{"compound": "AlZr2N", "space_group": "R-3m", "system": "neutral Al_Zr, 52-atom supercell", "method": "r2SCAN meta-GGA", "DOS within ~0.4 eV of E_F [states/eV per atom]": 0.372}
{"compound": "ZrScSi", "space_group": "P31m", "method": "GGA-PBEsol", "DOS within ~0.4 eV of E_F [states/eV per atom]": 1.075}
{"compound": "V2GaC", "space_group": "P63/mmc", "system": "Fe substituting for V, 25% Fe", "method": "mBEEF", "DOS within ~0.4 eV of E_F [states/eV per atom]": 0.488, "spin polarization near E_F [%]": -21.47, "cell spin magnetic moment [μ_B]": 1.774, "maximum spin magnetic moment on a single atom [μ_B]": 1.828}
{"compound": "SnGa3V12", "space_group": "Pmmm", "method": "HSE06 hybrid DFT", "DOS within ~0.4 eV of E_F [states/eV per atom]": 0.936}
{"compound": "Ta2SnTe6", "space_group": "C2/m", "method": "optB86b-vdW", "DOS within ~0.4 eV of E_F [states/eV per atom]": 0.504}
{"compound": "SnGaHf4N2", "space_group": "P-6m2", "system": "Ta_Hf (site 2 of 2), substituted fraction x = 1/16", "method": "r2SCAN meta-GGA", "DOS within ~0.4 eV of E_F [states/eV per atom]": 0.354}
{"compound": "Al2Pd2La", "space_group": "P4/nmm", "system": "neutral Pd_Al (4-fold site), 30-atom supercell", "method": "BEEF-vdW", "DOS within ~0.4 eV of E_F [states/eV per atom]": 0.704}
{"compound": "Ga4Pd3IrY2", "space_group": "P-4m2", "system": "Al_Ga (site 2 of 3), substituted fraction x = 1/12", "method": "r2SCAN+SOC", "DOS within ~0.4 eV of E_F [states/eV per atom]": 0.517}
{"compound": "Ru2W", "space_group": "C2/c", "system": "Nb_W, substituted fraction x = 1/16", "method": "GGA-PBEsol", "DOS within ~0.4 eV of E_F [states/eV per atom]": 0.806}
{"compound": "Cu15Ni", "space_group": "P-6m2", "system": "neutral O_i, 48-atom supercell", "method": "HSE06 hybrid DFT", "DOS within ~0.4 eV of E_F [states/eV per atom]": 0.238}
{"compound": "InSc4N3", "space_group": "P63/mmc", "system": "Ta_Sc (3-fold site), substituted fraction x = 1/24", "method": "vdW-DF2", "DOS within ~0.4 eV of E_F [states/eV per atom]": 0.276}
{"compound": "SnZr3N", "space_group": "Cmcm", "system": "Ge_Sn, substituted fraction x = 1/6", "method": "optB88-vdW", "DOS within ~0.4 eV of E_F [states/eV per atom]": 0.506}
{"compound": "WRuO5", "space_group": "Pmma", "system": "P_O (next to 2 Ru), substituted fraction x = 1/20", "method": "vdW-DF3-opt1", "DOS within ~0.4 eV of E_F [states/eV per atom]": 0.248}
{"compound": "Mg5AgSn4", "space_group": "P4/mmm", "system": "neutral Mg-on-Sn antisite (site 1 of 2), 40-atom cell", "method": "PBEsol+D3(BJ)", "DOS within ~0.4 eV of E_F [states/eV per atom]": 0.421}
{"compound": "Zr4CN3", "space_group": "P4/mmm", "method": "HSE06 hybrid DFT", "DOS within ~0.4 eV of E_F [states/eV per atom]": 0.247}
{"compound": "Mo3Ti2Si3", "space_group": "Ibam", "method": "DFT-LDA", "DOS within ~0.4 eV of E_F [states/eV per atom]": 0.644}
{"compound": "CuNb5", "space_group": "P2/m", "method": "GGA-PBEsol", "DOS within ~0.4 eV of E_F [states/eV per atom]": 1.000, "Voigt–Reuss–Hill shear modulus [GPa]": 51.70, "Young's modulus (Voigt–Reuss–Hill average) [GPa]": 141.6, "Poisson's ratio (Voigt–Reuss–Hill average)": 0.369, "isotropic aggregate V_P [km/s]": 5.319, "shear sound speed (polycrystalline) [km/s]": 2.422}
{"compound": "Co2Ni3Si10", "space_group": "I4/mmm", "system": "Ge substituting for Si (site 1 of 3), 10% Ge", "method": "GGA-PBEsol", "DOS within ~0.4 eV of E_F [states/eV per atom]": 0.190}
{"compound": "SnPd6Ca2", "space_group": "P-3", "system": "neutral O_i, 27-atom supercell", "method": "GGA-PBEsol", "DOS within ~0.4 eV of E_F [states/eV per atom]": 0.457}
{"compound": "Nb3TiC2N2", "space_group": "I4/mmm", "method": "rev-vdW-DF2", "DOS within ~0.4 eV of E_F [states/eV per atom]": 0.418}
{"compound": "Al3Ir", "space_group": "P63/mmc", "method": "EV93", "DOS within ~0.4 eV of E_F [states/eV per atom]": 0.223}
{"compound": "δ-WN", "space_group": "P-6m2", "method": "r2SCAN+SOC", "DOS within ~0.4 eV of E_F [states/eV per atom]": 0.517}
{"compound": "pyrite-type IrO2", "system": "Co_Ir, substituted fraction x = 1/16", "method": "BEEF-vdW", "DOS within ~0.4 eV of E_F [states/eV per atom]": 0.628}
{"compound": "Sc5Zr3N8", "space_group": "R-3m", "method": "GGA-PBEsol", "DOS within ~0.4 eV of E_F [states/eV per atom]": 0.199}